Calculated properties

Compound & Symmetry & Functional & Formation energy [eV/atom] \\
\hline
intermetallic Zr5Nb & C2/m, #12 & MACE-MPA-0 (machine-learned potential) & 0.06 \\